Computed values

According to r²SCAN, orthorhombic Gd2TiO5(210) surface (terminated by 3 O, with O beneath, from the bulk band edges) has a conduction band minimum below the vacuum level of 2.65 eV.

According to r2SCAN+U, FeSn(PO4)2(010) surface (#11) (terminated by 2 O, with FeSnP2O4 beneath, from the bulk band edges) has a conduction band minimum below the vacuum level of 4.91 eV.

At the HSE level, the (010) surface of Na2NiCrF7 (Imma) (ending in NiF (out of NaNiF) over 2 F, from the bulk band edges) shows a conduction band minimum below the vacuum level of 1.45 eV.

According to r²SCAN, PbTi3O7(101) surface (#11) (O-terminated, with Ti beneath, from the bulk band edges) has a conduction band minimum below the vacuum level of 3.98 eV.